Task: estimate the LDA result for a (11-20) slab of Si$_{2}$CGe (P3m1) (5.2 Å film) (remark: doubtful: it includes the strain energy of another functional's geometry).
Answer: surface energy 0.88 J/m²

Q: What does WC give for a (001) slab of zirconium titanate (ZrTiO$_{4}$) (P2/c) (5.1 Å film) (remark: doubtful: it includes the strain energy of another functional's geometry)?
A: The surface energy is 1.17 J/m².

Q: What does PET-MAD-S 1.6 (machine-learned potential) give for the (11-20) surface of Nb2C (P-3m1) (4.7 Å film)?
A: The surface energy is 3.21 J/m².

Q: What does PW91 give for a (10-10) slab of GaSc$_{2}$N$_{3}$ (P-3m1) (8.2 Å film) (remark: doubtful: it includes the strain energy of another functional's geometry)?
A: The surface energy is 2.72 J/m².